Simulation summary

m-hafnium(IV) oxide, Ca–W complex (Ca<sub>Hf</sub>–W<sub>Hf</sub>), in its lowest form at each charge; DD-r2SCAN (remark: the supercell may bias an open shell's anisotropy; not checked against measurements); lowest principal value of the elastic dipole (positive if it expands the crystal) (charge -2, Fermi level at the valence band top): 4.6 eV; middle principal value of the elastic dipole (positive if it expands the crystal) (charge -2, Fermi level at the valence band top): 6.2 eV; highest principal value of the elastic dipole (positive if it expands the crystal) (charge -2, Fermi level at the valence band top): 16.0 eV
4H-SiC (space group P63mc), F on C's site next to vanadium (V, which isn't a vacancy) on Si's site, in its lowest form at each charge; DD-r2SCAN (remark: not checked against measurements); lowest principal value of the elastic dipole (positive if it expands the crystal) (charge +2, Fermi level at the valence band top): 4.7 eV; middle principal value of the elastic dipole (positive if it expands the crystal) (charge +2, Fermi level at the valence band top): 15.2 eV; highest principal value of the elastic dipole (positive if it expands the crystal) (charge +2, Fermi level at the valence band top): 15.6 eV
alpha-aluminum(III) oxide, C–Mg complex (C<sub>O</sub>–Mg<sub>Al</sub>), in its lowest form at each charge; HSE (remark: the supercell may bias an open shell's anisotropy; not checked against measurements); lowest principal value of the elastic dipole (positive if it expands the crystal) (charge -1, Fermi level at the valence band top): 9.5 eV; middle principal value of the elastic dipole (positive if it expands the crystal) (charge -1, Fermi level at the valence band top): 15.5 eV; highest principal value of the elastic dipole (positive if it expands the crystal) (charge -1, Fermi level at the valence band top): 24.0 eV